First-principles data

Task: estimate the r2SCAN on r2SCAN+rVV10 geometries result for wurtzite GaN with Zr replacing Ga at the 180° domain wall on (21$\bar{3}$0) (kinked IDB*, kink spacing 2½ cells, migrating by kink motion, charge state +1, one defect per 87 Å² of wall) (remark: not checked against measurements).
Answer: total barrier to moving the same area of domain wall with no defect present 1.135 eV

Task: estimate the HSE06 on r2SCAN+rVV10 geometries result for B substituting for Al paired with O substituting for N at the 180° domain wall on (10$\bar{1}$0) in wurtzite AlN (zigzag inversion domain boundary (IDB*), charge state q = +1, defect at fractional coordinates (0.333, 0.667, 0) and (-0.333, 0.333, 0) of the non-polar parent cell, one defect per 93 Å² of wall, planar wall motion) (remark: not checked against measurements).
Answer: total barrier to moving the same area of domain wall with no defect present 3.071 eV